LAK on r²SCAN geometries run on low-density a-InGaZnO4 model with ρ = 5.53 g·cm⁻³, O atom (bonded to 3 In and 1 Zn; 2.91 Å from the defect) at an O vacancy holding one H (charge +1; as H on metal; the missing O was bonded to 2 In and 1 Zn; nearest metals In at 2.1 Å, In at 2.1 Å, Zn at 2.7 Å, Zn at 3.6 Å and Zn at 3.6 Å) (remark: such values missed their lab check; a learned potential made the glass) finished: quadrupole coupling C_Q of ¹⁷O = -1.45 MHz